First-principles data

Q: What does r²SCAN on HSE06 geometries give for the Au_Ga defect in wurtzite GaN (charge -1, spin 1/2, about C3v symmetry, nucleus: N with 3 Ga at 1.88 to 1.90 Å and 1 Au at 2.22 Å, 2.22 Å from the atom with the most spin, mean of 3 alike)?
A: The quadrupole coupling eQVzz/h of ¹⁴N is 0.60 MHz and the net spin on the atom (in its Voronoi cell) is 0.062 electrons.